Computed values

Compound & Symmetry & Case & Method & EA [eV] & experimental value \\
\hline
HfO2 & Pbca & (001) surface, 15.1 Å film & HSE06@PBE & 3.26 & HfO2 (phase not stated): electron affinity 2.7 eV \\